{"formula": "gamma-Fe", "xc": "PBE", "remark": "not the ground state", "lattice constant a [Å]": 3.479, "mean distance from the Fe site to its 12 nearest neighbours [Å]": 2.460, "measured": "a = 3.65 Å (γ, fcc, high-temperature phase)"}
{"formula": "orthorhombic Ag3InO2", "sg": "Cmme, orthorhombic", "case": "at 4 GPa", "xc": "PBEsol", "volume [Å³ per atom]": 16.2}